Task: estimate the MACE-MPA-0 (machine-learned potential) result for TiSn2Te3Se3 [P1] (remark: doubtful: it includes the strain energy of another functional's geometry).
Answer: energy of mixing from Sn2TiSe6 and Sn2TiTe6 in the P-31m structure 4.821 meV/atom